Crystal  Symmetry  Case  Method  Electron-phonon resistivity at 300 K [μΩ-cm]  experimental value
AsTi  #194  at 2.5 GPa  PBEsol  30  -
α′-Ag₃In  -  -  r²SCAN  6  -
In₂Rh  #140  -  PBEsol  13  -
MoNbZr  #74  -  r²SCAN  24  -
Sc3NiAl3Si2  P-62m  -  r²SCAN  29  -
CN₃TiW₃  #38  -  PBEsol  23  -
Sr2AuGe  Amm2  -  PBEsol  51  -
AuSc₂Zr₂  #139  -  PBEsol  58  -
fcc Au  -  -  r²SCAN  3  resistivity 2.35 μΩ cm (fcc, 293 K)
BHfSTi  #164  -  PBEsol  29  -
AlGa₃Sr₂  #187  -  PBEsol  36  -
RuCu3  I4/mmm  -  r²SCAN  26  -
ScHfZnCd  P4mm  -  r²SCAN  47  -
NbTaW₂  #6  -  PBEsol  6  -
AuHf₄N₂S  #187  -  PBEsol  39  -
Au₃In  #123  -  PBEsol  10  -